{"formula": "PbBa₂", "sg": "Pnma, #62", "xc": "r2SCAN", "heat of formation [eV atom⁻¹]": -0.7, "lab value": "formation enthalpy -201 kJ/mol"}
{"formula": "Sn₂AlZnAs₄", "sg": "I4̄2m, #121", "xc": "r²SCAN+rVV10", "heat of formation [eV atom⁻¹]": -0.2}
{"formula": "Sr2Ag4ZnIn3", "sg": "P-4m2", "xc": "r2SCAN", "heat of formation [eV atom⁻¹]": -0.3}
{"formula": "Al₅Au₂Sr", "sg": "Immm, #71", "xc": "r2SCAN", "heat of formation [eV atom⁻¹]": -0.5}